With r²SCAN+rVV10, we obtain for C₉H₁₅BN₈ in P1̄, #2 an elastic constant (C24) of 1.2 GPa, an elastic constant (C25) of 0.6 GPa, an elastic constant (C26) of -6.2 GPa, an elastic constant (C34) of 0.9 GPa, an elastic constant (C35) of 0.2 GPa and an elastic constant (C36) of -2.3 GPa.

Calculations on CoNiPdPt in I-4m2 with DFT-r2SCAN yield a unscreened plasma energy of free electrons of 5.99 eV, a least unscreened plasma energy over polarisations of 5.87 eV, a plasmonic quality −ε1/ε2 at 633 nm of 0.39, a sunlight absorbed by an opaque piece of 29 %, a daylight through a 10 nm film of 16 % and a width of hyperbolic range of 0.00 eV.